transition-state theory on optB88-vdW//r2SCAN+rVV10 (no better than guessing on published processes) run on bare Ru(0001) versus amorphous Al2O3 with 7.2 F per nm², initial uptake of bis(ethylcyclopentadienyl)ruthenium with no inhibitor, precursor at 10 Pa (remark: r2SCAN+rVV10 missed its lab check on sticking probabilities; first steps on ideal surfaces, not a film's selectivity; one patch of a glass that a learned potential made; the limits are for a further step that takes 1 s or no time; the slab has a lower form; this approach missed its lab check on selectivity; uptake on Ru(0001) may be too high; uptake on fluorinated Al2O3 may be too low) finished: lower limit of log10 of the uptake rate on Ru(0001) over that on fluorinated Al₂O₃ at 150 °C = 0.0, lower limit of log10 of the uptake rate on Ru(0001) over that on fluorinated Al₂O₃ at 250 °C = 24.1, lower limit of log10 of the uptake rate on Ru(0001) over that on fluorinated Al₂O₃ at 350 °C = 21.0, upper limit of log₁₀ of R(Ru(0001))/R(F-passivated Al₂O₃) at T = 150 °C = 37.8, upper limit of log₁₀ of R(Ru(0001))/R(F-passivated Al₂O₃) at T = 250 °C = 34.0, upper limit of log₁₀ of R(Ru(0001))/R(F-passivated Al₂O₃) at T = 350 °C = 31.4